Computed values

With harmonic transition-state theory on optB88-vdW//rev-vdW-DF2, we obtain for the loss of one H atom from adsorbed AlHF to the Ru(0001) surface, leaving AlF* and H* (remark: the same calculation in rev-vdW-DF2 missed its lab check on barriers) a log10 of the site-normalized backward rate constant in s⁻¹ at unit coverages, 300 °C of 12.5.
With r2SCAN ΔSCF on r2SCAN+rVV10 geometries, we obtain for a surface Al atom (bonded to 3 N, and to O of the adsorbate; 0.1 Å above the adsorbate-free surface's top heavy atom) beside reacted iPrOH (split into C3H7O (on Al) and H (on N)) on bare AlN(10-10) surface (adsorbed at a surface density of 1.08 × 10¹⁴ per cm²) (remark: its lab check passed, but had no case like this; other products may be lower) an Al 2p3/2 BE shift from the substrate signal of 0.35 eV, an initial-state component of the Al 2p3/2 binding energy shift with respect to the substrate line of 0.03 eV and a final-state contribution to the Al 2p3/2 core-level shift relative to the substrate peak of 0.32 eV.
Calculations on a Zn atom (bonded to 4 O; 3.12 Å from the defect) at interstitial H (charge -1; as H on metal; nearest metals In at 1.8 Å, Zn at 1.8 Å, In at 3.0 Å, Zn at 3.1 Å and Zn at 3.2 Å) in amorphous In-Ga-Zn oxide (In:Ga:Zn = 2:1:2) with r2SCAN meta-GGA (remark: such values missed their lab check; a learned potential made the glass; usually not the lowest form at this charge) yield an electric quadrupole interaction constant C_Q(⁶⁷Zn) of 25.2 MHz and an EFG asymmetry parameter η of 0.81.
Calculations on the elementary step SiH2Br* → SiH2* + Br* on the Si-terminated (210) surface of TiSi (cell with b < c < a) with optB88-vdW//rev-vdW-DF2 (remark: the same calculation in rev-vdW-DF2 missed its lab check) yield a forward barrier Ea,fwd, referenced to the adsorbed reactant of 0.03 eV.
Calculations on gaseous Ti(OiPr) (name: isopropoxotitanium) with binary-encounter-Bethe (BEB) theory on Hartree-Fock orbitals with an ωB97M-V threshold (remark: not checked against measurements; Hartree-Fock's electronic state may differ from DFT's; a ground state's spin is unsure) yield a 8 eV total electron ionisation (EI) cross-section of 0.762 Å², a 10 eV total electron ionisation (EI) cross-section of 1.46 Å², a 12 eV total electron ionisation (EI) cross-section of 2.19 Å², a 15 eV total electron ionisation (EI) cross-section of 3.56 Å², a 20 eV total electron ionisation (EI) cross-section of 6.35 Å² and a 30 eV total electron ionisation (EI) cross-section of 10.2 Å².
With r2SCAN meta-GGA, we obtain for an In atom (bonded to 5 O; to 6 O without the defect; 2.53 Å from the defect) at interstitial H (charge -1; as a hydroxyl; nearest metals In at 2.5 Å, In at 2.8 Å, In at 2.8 Å, Ga at 2.8 Å and Zn at 2.9 Å) in amorphous 10:1:1 indium-gallium-zinc oxide (remark: such values missed their lab check, which had only other elements; a learned potential made the glass; it may ionize in a larger cell; metals trap two of the electrons, and in HSE06 such forms are almost never as stable as charge +1; includes a lasting rearrangement of the glass; the sign means little, as η is near 1) a C_Q (e²qQ/h) of ¹¹⁵In of -278 MHz and an EFG asymmetry parameter η of 0.99.
Calculations on IrCl2 adsorbed on the Al/Ir termination of IrAl(110) with r2SCAN+rVV10//rev-vdW-DF2 (remark: the same calculation in rev-vdW-DF2 missed its lab check) yield a formation energy E_f with respect to solid iridium and gaseous HCl and H2 of -1.11 eV.
With r2SCAN meta-GGA, we obtain for vacancy-assisted Ag migration in tetragonal tungsten silicide (WSi2) in I4/mmm (substitutional on the Si site, paired with V_Si) (remark: this method missed its lab check; may not be converged with the cell's size) a Q at fixed vacancy concentration of 1.05 eV.